Compound	Method	Work of separation [J/m²]	Shortest distance across [Å]	Interface dipole [eV]
orthorhombic CaSnO₃ (001)/orthorhombic Bi₂Al₄O₉ (010) junction	r2SCAN+rVV10	0.482	2.40	0.319